Calculated properties

crystal  case  method  remark  rate of uptake on bare silicon normalised to that on HfO2 (log10 of the ratio, 400 °C)  rate of uptake on bare silicon normalised to that on HfO2 (log10 of the ratio, 500 °C)
bare Si(100), with buckled dimers (p(2×2)) versus amorphous HfO2 with 6.7 OH per nm²  initial uptake of SiH4 with no inhibitor, precursor at 10 Pa  transition-state theory on rev-vdW-DF2//r²SCAN+rVV10 (no better than guessing on published processes)  this method missed its lab check on sticking probabilities; first steps on ideal surfaces, not a film's selectivity; one patch of a glass that a learned potential made; this approach missed its lab check on selectivity  4.3  3.5